First-principles data

When the (0001) surface plane of molybdenite (MoS$_2$) in P6$_3$/mmc is calculated with r²SCAN+rVV10, the surface energy is 0.2 J/m².
When BaIr2Sn2 in P4/nmm is calculated with PBE, the net moment is 0.0 μB per atom.
When Tm$_2$TeS$_2$ in Immm is calculated with the free ion's multiplets, the free f ion's effective moment at 300 K is 7.6 μB.
When Tl8Sm7InSe16 in R-3m is calculated with r²SCAN+rVV10, the energy of formation is -1.5 eV per atom.
When SrScB3O7 in Cmme (ion: Cu, by: interstitial, directions: 1) is calculated with r²SCAN (on a learned potential's structures, which DFT didn't relax again where its forces were small, with any size correction from that potential's own relaxations), the migration barrier for interstitial Cu is 0.98 eV.
We ran PBE on the Ni$_4$SrCsAs$_4$(001) surface in P4/mmm (spin polarisation off) and found that its work function is 1.1 eV.
When NbSnS$_2$ in P3m1 is calculated with r²SCAN, the largest atomic moment is 0.06 μB, the magnetisation is 0.00 T, the size of the spin polarisation at Fermi level is 8 % and the lead of parallel spins over the best other order is 1 meV per magnetic atom.
We ran the study of a defect in DD-RSH-CAM (on r²SCAN's structures) on the point defect As$_{Se}$ in AlLi$_3$Se$_3$ in P3m1 and found that its defect's donor level by DD-RSH-CAM, below the conduction-band bottom is 2.07 eV, its defect's acceptor level by DD-RSH-CAM, above the valence-band top is 0.79 eV and its defect's deepest level by DD-RSH-CAM, from the nearer band edge is 0.79 eV.